Simulation summary

AM05 run on WAlBi (I4mm, #107), point defect V_{W}^{0}, pure-element reservoirs, 27-atom supercell (remark: doubtful: it includes the strain energy of another functional's geometry) finished: formation energy = -0.24 eV
LAK run on RhAl3 (Pm-3m, #221), point defect Al_{Rh}^{0}, Rh-rich environment, 32 atoms per supercell (remark: doubtful: it includes the strain energy of another functional's geometry) finished: formation energy = 3.29 eV